Simulation summary

2H-WS2, substitutional Er impurity at the W site (Er_W) / r2SCAN+rVV10 / minimum Er–S interatomic distance in charge state 0 2.55 Å / off-center distance of the Er dopant, charge state 0 0.02 Å